Calculated properties

formula; space group; case; theory; remark; result
Au(111) with 7.7 F per nm² on its terrace; -; etch step *AuF + *F → AuF2(g) (the Au is an adatom, and takes F from the terrace), 1.16 nm² cell; rev-vdW-DF2//r2SCAN+rVV10; "not checked against measurements; its electronic state is in doubt; the open-shell product is less sure"; "E_des(product) 1.71 eV; desorption energy of the gas-phase product from its most stable adsorbed configuration found 1.79 eV"
gas-phase reaction GaH2Et → GaH2 + Et; -; -; r2SCAN-D4//PBE0-D3(BJ); not checked against measurements; BDE_298 270.1 kJ/mol
a-In-Zn-O (cation ratio In:Zn = 5:1); -; "In atom (neighbours O at 2.11, 2.21, 2.22, 2.23 and 2.30 Å; H at 1.87 Å; nearest metal Zn at 3.08 Å; 1.87 Å from the defect) at interstitial H (charge -1; as H on metal; nearest metals In at 1.9 Å, In at 1.9 Å, Zn at 2.8 Å, Zn at 2.9 Å and In at 3.1 Å)"; LAK on r2SCAN geometries; "such values missed their lab check, which had only other elements; a learned potential made the glass; usually not the lowest form at this charge; includes a lasting rearrangement of the glass"; "¹¹⁵In nuclear quadrupole coupling constant (C_Q) -178 MHz; quadrupole asymmetry parameter η 0.40"
dissociation of adsorbed CH₃C(CH₂)NC(CH₃)NC(CH₂)CH₃ into adsorbed CH₃C(CH₂)NC(CH₃)NC(CH₂)CH₂ and an adsorbed H atom on Ni-terminated δ-Ni₂Si(100) (axes b < a < c); -; -; harmonic transition-state theory on rev-vdW-DF2; this method missed its lab check on barriers; "200 °C forward rate constant, log10(k/s⁻¹) 5.5; 300 °C forward rate constant, log10(k/s⁻¹) 6.7; 400 °C forward rate constant, log10(k/s⁻¹) 7.6; log10 of the reverse rate constant in s⁻¹ at 300 °C, per site at unit coverages 8.2"
P21/c monoclinic phase of ZrO₂ with Si dopants on 6.25% of cation sites and Sn co-dopants on 6.25%; -; no applied stress, one SQS realization with cell contents Zr₂₈Si₂Sn₂O₆₄; DFT (PBEsol); "not checked against measurements; a more distorted form of the stress-free monoclinic phase is lower"; calculated band gap (counting any defect levels) 3.5 eV
H loss from cyclic CCHCHCHCH* to cyclic CCCHCHCH* and adsorbed H on Al-terminated Al₃Ti(110); -; -; optB88-vdW//rev-vdW-DF2; the same calculation in rev-vdW-DF2 missed its lab check; activation energy from the adsorbed reactant 0.99 eV
amorphous InGaZnO4 with 6.9 OH per nm²; -; "reaction O-H* + O-SiH2(NEt2)* → (O)2SiH2* + HNEt2 (later ligand exchange; following O-H* + SiH2(NEt2)2 → O-SiH2(NEt2)* + HNEt2; the grafted Si is bonded to one O of the surface), 1.16 nm² cell"; r2SCAN+rVV10; "not checked against measurements; may be largely strain; one patch of a glass that a learned potential made"; "ΔE_rxn (separated products) 1.61 eV; reaction energy with products still adsorbed 0.61 eV; energy required to desorb the gaseous product 1.00 eV"
bare WC(0001), ending in W; -; "reaction Ru(EtCp)2 → C14H17Ru* + H* (by C-H scission; Ru(EtCp)2 = bis(ethylcyclopentadienyl)ruthenium), 0.88 nm² supercell"; r2SCAN+rVV10; crowded by its periodic images; "partial charge of the reacting C atom at the transition state from Bader analysis -0.54 e; partial charge of the reacting H atom at the transition state from Bader analysis -0.10 e"
bare Ir(111); -; etch step SF6(g) → 3 F (each on 1 Ir) + SF3 (near the surface, with no covalent bond to it), where the SF3 is held as a cation (SF6 breaking its S-F bond), 1.02 nm² cell; r2SCAN+rVV10; -; "ΔZPE of adsorption before reaction 0 eV; ΔE_ZPE for the reaction, from isolated reactants to product -0.15 eV"
HCHO/RhSi(011) (MnP-type, Si-terminated, axes b < a < c); -; -; r2SCAN+rVV10//rev-vdW-DF2; the same calculation in rev-vdW-DF2 missed its lab check on binding energies; "ΔG of adsorption at 200 °C and a pressure of 10 Pa, harmonic adsorbate model -0.54 eV; ΔG of adsorption at 300 °C and a pressure of 10 Pa, harmonic adsorbate model -0.28 eV; ΔG of adsorption at 400 °C and a pressure of 10 Pa, harmonic adsorbate model -0.02 eV"
In-Ga-Zn oxide (amorphous, 1:2:1 metal atomic ratio); -; "O atom (bonded to 3 In and 1 Zn; 2.69 Å from the defect) at interstitial H (charge -1; as a hydroxyl; nearest metals Ga at 2.3 Å, In at 2.5 Å, Ga at 2.6 Å, In at 2.8 Å and Ga at 2.9 Å)"; LAK on r2SCAN geometries; "such values missed their lab check; a learned potential made the glass; it may ionize in a larger cell; metals trap two of the electrons, and in HSE06 such forms are almost never as stable as charge +1; includes a lasting rearrangement of the glass"; ¹⁷O quadrupolar coupling constant C_Q 2.16 MHz
Cu₃Au; Pm3̄m; superlattice intrinsic stacking fault on (111), 1/3[1̄1̄2] shift, stretched by 3% perpendicular to the fault, work against the constant load included; DFT (r2SCAN); this method missed its lab check; fault energy per unit area 38.4 mJ/m²
gas-phase reaction CH3CH2SH + Si(OH)3(Si(OH)3) → SiH(OH)3 + Si(OH)3(SCH2CH3); -; "second reactant: a molecular model of an oxygen vacancy, which is an Si-Si bond; surface modeled: silica"; transition-state theory with Eckart tunneling on r2SCAN-D4//ωB97X-D3(BJ); not checked against measurements; "log10 k_HPL at 100 °C (k in cm³/molecule/s) -38.1; log10 k_HPL at 200 °C (k in cm³/molecule/s) -33.5; log10 k_HPL at 300 °C (k in cm³/molecule/s) -30.4; log10 k_HPL at 400 °C (k in cm³/molecule/s) -28.2"
alpha-alumina; R3̄c; Co_Al, orientation-averaged, defect charge -1, spin moment 3 μB, concentration 1·10²⁰ cm⁻³, neglecting scattering by free electrons and holes; HSE06 (partly with r2SCAN force constants) + T-matrix and Boltzmann transport; "the same calculation in r2SCAN missed its lab check on dopants that give free carriers; the defect's scattering is probably a little low; leaves out scattering by the defect's spin or reorientation"; "lattice thermal conductivity suppression (1 − κL/κL,0) at 300 K 16 %; increase in thermal resistivity at 300 K 5.0 m K/kW"
Cl at the coincidence interface of Cu(111) with N-terminated WC-type TaN(0001); -; one solute atom per 0.66 nm², matched at 4:3 surface cells, rotated by 30°, TaN strained by -0.6% and -0.6%; DFT (r2SCAN); "not checked against measurements; an idealized interface, with no sites tried inside the TaN; the fracture surfaces are metastable; the host has moments that may be an artifact"; ΔE_seg (free surface) for a solute moving from a bulk Cu substitutional site onto the Cu fracture surface, negative if bound -3.81 eV
a-SiOCN containing 11 at.% H (Si₄₀O₄₀N₁₈C₁₀H₁₄ cell); -; reaction Si-O + HF → Si-F + H-O of one molecule with one Si-O bond, cleavage of one 1.64 Å bond chosen for a low-lying product, between an attacked Si bonded to 3 O and 1 C and a leaving O bridging 2 Si at an angle of 144°; r2SCAN+rVV10; "barely checked against measurements; the glass is a bond-switching model; probably about 0.2 eV too low, to judge by coupled cluster on molecules"; "ETS (vs. free gas + empty glass) 0.84 eV; activation energy relative to the molecule's lowest-energy state next to the bond 0.51 eV"
bare Co(0001) surface; -; "reaction [C5H14NSi]* + CoCp2 → C5H5* + [C5H14NSi]Co(C5H5)* (CoCp2 = bis(cyclopentadienyl)cobalt) at a full inhibitor layer of (dimethylamino)trimethylsilane (bound by SiMe3(NMe2) → SiC5H14N* + ½ H2; 2.0 per nm²), less one molecule per cell,, at a gas pressure of 10 Pa, in a 1.47 nm² simulation cell"; transition-state theory on optB88-vdW//r2SCAN+rVV10; "not checked against measurements; from a constrained structure, not a true saddle; with estimated vibrations"; decadic logarithm of the rate coefficient in s⁻¹ for reaction out of the adsorbed state at 250 °C -16.4
the gas-phase dissociation TaCl5(NH3) → TaCl5 + NH3; -; -; B2GP-PLYP-D3(BJ)//ωB97X-D3(BJ); not checked against measurements; bond dissociation energy (BDE) at 0 K 1.23 eV
the aqueous cleavage of the Si-N bond of SiF3-NHSiH3 (a cluster model of silicon nitride) by HF2⁻; -; no further explicit waters, etchant at 1 mol/L, associative path; PBE0-D3(BJ)/SMD//B3LYP-D4; "this method missed its lab check; the change with temperature is unreliable; with so few waters the separated reactants lie too high, so the etchant seems too reactive; ωB97M-V's Si-N barriers are far below those from measured etch rates"; log10 of the Eyring rate constant per bond (s⁻¹) at 80 °C and 1 M etchant 7.0
transition structure for the gas-phase addition of HCl to the OSiH₂OSiH₂ ring to form HOSiH₂OSiH₂Cl; -; "singlet path; second reactant: a molecular model of a siloxane ring of two Si; surface modeled: silica"; ωB97X-D3(BJ); -; "absolute frequency of the imaginary mode 672 cm⁻¹; Hirshfeld partial charge summed over the first reactant's atoms -0.13 e"
an extra K atom in porous organosilicate glass (SiCOH) with two methyl groups to three Si; -; charge 0, mean over cells' lowest sites; r2SCAN+rVV10 on r2SCAN geometries; "not checked against measurements; the glass is a bond-switching model; charge or spin leaves the guest in some cells"; "solution energy relative to bulk K 0.27 eV; solution energy with a gas-phase K atom as reference -0.65 eV"
ferroelectric orthorhombic (Pca2_1) Hf₀.₇₅Zr₀.₂₅O₂ with 6.25% uncompensated oxygen vacancies (per O site); -; no applied stress, random alloy modelled by one Hf₂₄Zr₈O₆₀ SQS, single-domain, axis convention: 1 the longest axis, 3 parallel to P on the fluorite-referenced branch; DFT-LDA; not checked against measurements; "C44 89 GPa; C55 95 GPa; C66 134 GPa"
zirconium disilicide(011); Cmcm; outer planes as cut: Zr/Si2/Zr/Si at depths of 0.0/0.5/1.0/1.2 Å, axes: 3.7 × 14.8 × 3.7 Å; optB88-vdW//rev-vdW-DF2; not checked against measurements; specific surface energy (at mid-range chemical potentials) 1.8 J/m2
rutile TiO₂ supercell (16 formula units) containing 2 interstitial H plus 1 Sr substituting for Ti; -; lowest-energy configuration found, relaxed to zero stress, space group P1, ideal rutile axes with a ≤ b, single domain at 0 K and constant strain; r2SCAN+rVV10 with PBEsol's Born charges and ε∞; "this method missed its lab check; the rutile cell can't hold a distortion that may lower it; undoped rutile TiO2 comes out much too soft"; "lowest principal static dielectric constant 93.7; middle principal value of the diagonalised static permittivity tensor 110; static dielectric constant εs (largest principal component) 152"
the gas-phase dissociative electron attachment e⁻ + Sb(SiMe3)3 → Sb(SiMe3)2 + SiMe3⁻; -; -; r2SCAN-D4//ωB97X-D3(BJ); not checked against measurements; thermochemical onset at 0 K 1.87 eV
amorphous In-Ga-Zn oxide (In:Ga:Zn = 2:3:1); -; "In atom (bonded to 5 O; 2.82 Å from the defect) at interstitial H (charge +1; as a hydroxyl; nearest metals Ga at 2.4 Å, Zn at 2.8 Å, In at 2.8 Å, In at 3.4 Å and In at 3.5 Å)"; HSE06 on r2SCAN geometries; "such values missed their lab check, which had only other elements; a learned potential made the glass"; ¹¹⁵In nuclear quadrupole coupling constant (C_Q) 186 MHz
CCCCC(a) → CCC(a) + C2(a), CoSi(100), Co/Si termination; -; -; harmonic transition-state theory on rev-vdW-DF2; this method missed its lab check on barriers; "200 °C forward rate constant, log10(k/s⁻¹) 2.7; 300 °C forward rate constant, log10(k/s⁻¹) 4.5; 400 °C forward rate constant, log10(k/s⁻¹) 5.8; log10 of the reverse rate constant in s⁻¹ at 300 °C, per site at unit coverages 3.8"
Pt at the (10-12)[1-210] symmetric tilt grain boundary in hcp Ru; -; substituting on the most open Ru site, one solute atom per 0.69 nm²; DFT (r2SCAN); this method missed its lab check; segregation energy relative to a substitutional site in bulk Ru (negative = favorable segregation) -0.18 eV
m-hafnium oxide; -; W_Hf; DD-RSH-CAM; a further charge may be stable; "q_max (stable charge states) 2 e; lower end of the stable charge-state range -2 e"
a free-standing (001) film of 6 cation layers cut from monoclinic (P21/c) ZrO2; -; with 1 H2O taken up on each face per 27 Å² cell; r2SCAN+rVV10; not checked against measurements; "mean surface M–(μ_2-O) bond distance 1.99 angstrom; average Bader charge of 2-fold coordinated surface O -1.24 e; mean surface M–(μ_3-O) bond distance 2.13 angstrom; average Bader charge of 3-fold coordinated surface O -1.33 e; mean surface M–(μ_2-OH) distance 2.19 angstrom; average Bader charge per surface OH group with 2 cation neighbors -0.69 e"
4H-silicon carbide; P6₃mc; C_Si–Hᵢ pair, 4H polytype, charge +1, Cs symmetry, atom: the defect's H, with 1 C as neighbours; DFT (r2SCAN); -; "ωE (stiffest axis, all other atoms clamped) 2909 cm⁻¹; middle principal Einstein frequency of the atom with the rest of the lattice held fixed 761 cm⁻¹; Einstein wavenumber along the softest principal axis (all other atoms fixed) 753 cm⁻¹"
ZB indium phosphide; -; Na_In, charge-state-specific ground-state geometry; DFT (r2SCAN); -; "lowest principal elastic dipole moment at charge -1 and EF = Ev (positive sign: defect expands the lattice) 0.5 eV; intermediate principal double-force moment of the defect (elastic dipole, positive = expansive), charge -1, Fermi level at the top of the valence band 4.1 eV; maximum eigenvalue of the elastic dipole tensor Pij for q = -1 and EF = E_VBM (positive = expansive) 4.1 eV"